* amorphous HfO$_2$/crystalline HfTaN$_2$ interface, interfacial oxygen 2 nm⁻²: r²SCAN (remark: a learned potential made the glass; this method failed its lab check) effective metal work function 4.691 eV
* amorphous ZrO$_2$/largely disordered CrHf interface: r²SCAN (remark: a learned potential made the glass; this method failed its lab check) effective metal work function 3.530 eV
* crystalline HfTaN2 on amorphous Al2O3 with 4.5 O/nm² between them: r²SCAN (remark: a learned potential made the glass; this method failed its lab check) effective metal work function 4.420 eV
* crystalline W3Pd on amorphous ZrO2 with 2 O/nm² between them: r²SCAN (remark: a learned potential made the glass; this method failed its lab check) effective metal work function 4.134 eV
* amorphous Al$_2$O$_3$/crystalline Hf$_3$MoN$_4$ interface, interfacial oxygen 4.5 nm⁻²: r²SCAN (remark: a learned potential made the glass; this method failed its lab check) effective metal work function 4.567 eV
* amorphous SiO$_2$/Zn$_3$Os interface: r²SCAN (remark: a learned potential made the glass) effective metal work function 3.849 eV, electrode work function (WF) after interface cleavage 4.064 eV, unrelaxed W$_{sep}$ 0.429 J/m²
* La on amorphous SiO2: r²SCAN (remark: a learned potential made the glass) effective metal work function 3.219 eV, electrode work function (WF) after interface cleavage 2.746 eV
* amorphous HfSiO$_4$/crystalline Pd$_3$W interface, interfacial oxygen 4.5 nm⁻²: r²SCAN (remark: a learned potential made the glass; this method failed its lab check) effective metal work function 5.646 eV